Computed values

tetragonal ordered SrTa0.5Nb0.5NO2 (I4) was studied in HSE06, where its theoretical band gap Eg equals 2.76 eV.
Within HSE06, monoclinic Co3Au3In2 (Pm) is found to have a theoretical band gap Eg of 0.00 eV.
monoclinic MgSnS3 (C2/c) was studied in SCAN, where its electron band mass equals 0.26 m₀.
Cu4P3S4 (P-1) (-2.4% biaxial strain in the (001) plane) was studied in LDA, where its theoretical band gap Eg equals 0.97 eV.
monoclinic BaP3 (P21/c) was studied in r2SCAN, where its average volume per atom equals 25.4 Å³ per atom.
Within r2SCAN, cubic cobalt (Pm-3n) is found to have an average DOS within approximately ±0.2 eV of the Fermi level of 1.071 states/eV per atom, a spin polarization ratio near the Fermi energy of -76.10 % and a maximum atom-resolved spin moment of 1.992 μB. When Co (phase not stated) is measured, the ordered moment is 1.71 μB (for Co, net of 3d and 4s parts, neutron diffraction).
Ta6AlGa (P-4m2) was studied in SevenNet-0 (machine-learned potential), where its modulus of rigidity (Hill average) equals 46.51 GPa, its E_VRH equals 128.9 GPa, its second-order elastic constant C11 equals 253.0 GPa, its second-order elastic constant C12 equals 154.0 GPa, its second-order elastic constant C13 equals 155.3 GPa and its second-order elastic constant C33 equals 252.3 GPa.
monoclinic ordered Zr0.75Hf0.25Se0.5Te1.5 (P2/m) (+1.2% biaxial strain in the (010) plane) was studied in HSE06, where its theoretical band gap Eg equals 0.00 eV.
Within QSGW, cubic Pb2HfSnO6 (Fm-3m) is found to have a theoretical lowest direct band-gap energy E_dir of 4.464 eV.
Within PET-MAD-S 1.6 (machine-learned potential), Hf2Nb2Ge3 (C2/m) is found to have an average volume per atom of 18.1 Å³ per atom.
orthorhombic PdFeCoNi (Pmmm) (at 3 GPa) was studied in PBEsol (remark: doubtful: the run may have ended in a false, metastable or unconverged electronic or spin state), where its average DOS within approximately ±0.4 eV of the Fermi level equals 1.351 states/eV per atom, its spin polarization ratio near the Fermi energy equals -26.57 % and its maximum atom-resolved spin moment equals 2.849 μB.
Within HSE06+D3, triclinic C20H28O4 (P-1) is found to have a theoretical band gap Eg of 3.91 eV.